formula & space group & case & method & remark & largest shift of a host atom [Å] \\
\hline
Mg11YCu & C2/m & neutral Cu-on-Mg antisite (next to 1 Cu, 12 Mg and 1 Y), 52-atom cell & r2SCAN & doubtful: a reported test of magnetic order or of stability may not show what is said of it & 0.864 \\
rhombohedral CaGa$_{2}$As$_{2}$O$_{7}$ & R32 & neutral O self-interstitial ($\mathrm{O_{i}}$), 36-atom simulation cell & r2SCAN & - & 0.336 \\